DFT results

Within PET-OMat-S+D3(BJ) (machine-learned potential), BaAg2SiSe3S (space group Cm) is found to have a highest Γ-point phonon frequency of the simulation cell of 489.3 1/cm and a mixing enthalpy with respect to I-42m BaAg2SiSe4 and I-42m BaAg2SiS4 of 3.686 meV/atom.
Within DFT-r2SCAN, Na2HOCl (space group P21/m) is found to have a highest Γ-point phonon frequency of the simulation cell of 3783 1/cm.
La2Se3 (space group Pnma) was studied in DFT-r2SCAN, where its highest Γ-point phonon frequency of the simulation cell equals 202.3 1/cm.
Experimentally, unstrained MnO (Fm-3m) has an ordered moment of 5 μB (for Mn, neutron diffraction). manganese(II) oxide (space group Cmc21) (-3% biaxial strain in the (001) plane) was studied in DFT-HSE06, where its highest Γ-point phonon frequency of the simulation cell equals 534.5 1/cm, its largest atomic spin magnetic moment equals 4.179 Bohr magnetons, its E_strain equals 11.06 meV/atom and its mean biaxial stress (tension positive) equals -4.548 GPa.
Within DFT-HSE06, Rb2LuGaCl6 (space group R-3) is found to have a highest Γ-point phonon frequency of the simulation cell of 270.4 1/cm.
Cs2KAl3Bi3H3 (space group R3) was studied in DFT-HSE06, where its highest Γ-point phonon frequency of the simulation cell equals 1606 1/cm and its mixing enthalpy with respect to P3m1 CsAlBiH and P3m1 KAlBiH equals 3.089 meV/atom.
Within DFT-PBEsol, BaPbHf2O6 (space group Cm) is found to have a highest Γ-point phonon frequency of the simulation cell of 620.6 1/cm.
Within DFT-r2SCAN, K2Al2Se3S (space group P1) is found to have a highest Γ-point phonon frequency of the simulation cell of 485.1 1/cm and a mixing enthalpy with respect to C2 KAlS2 and C2 KAlSe2 of 3.758 meV/atom.
Within DFT-PBEsol, SrMg2BiSb (space group Cmcm) is found to have a highest Γ-point phonon frequency of the simulation cell of 292.5 1/cm.
Within DFT-r2SCAN, Rb2Ca2AsSb (space group P4mm) is found to have a highest Γ-point phonon frequency of the simulation cell of 241.4 1/cm.
Within DFT-r2SCAN, Zn2SnSiAs4 (space group I-4) is found to have a highest Γ-point phonon frequency of the simulation cell of 375.8 1/cm.
CuNiGe3O8 (space group Cm) was studied in DFT-r2SCAN, where its highest Γ-point phonon frequency of the simulation cell equals 747.0 1/cm, its largest atomic spin magnetic moment equals 1.677 Bohr magnetons and its mixing enthalpy with respect to C2/m Ni2Ge3O8 and C2/m Cu2Ge3O8 equals 1.217 meV/atom.
WSbO4 (space group Pnc2) (on the lattice of WBiO4) was studied in PET-OMAD-S (machine-learned potential) (remark: doubtful: it relaxed to a cell whose proportions differ from the given one's by over 8%), where its highest Γ-point phonon frequency of the simulation cell equals 736.0 1/cm.
Within rVV10, MoOBr2Cl2 (space group P1) is found to have a highest Γ-point phonon frequency of the simulation cell of 924.0 1/cm and a mixing enthalpy with respect to I4 MoOCl4 and I4 MoOBr4 of -0.668 meV/atom.
cubic boron arsenide was studied in r2SCAN+D3(BJ)-ATM, where its highest Γ-point phonon frequency of the simulation cell equals 703.3 1/cm.
Within DFT-PBEsol, Ni2SnGe3 (space group Pn-3m) is found to have a highest Γ-point phonon frequency of the simulation cell of 257.2 1/cm and a mixing enthalpy with respect to Fm-3m NiSn2 and Fm-3m NiGe2 of 43.55 meV/atom.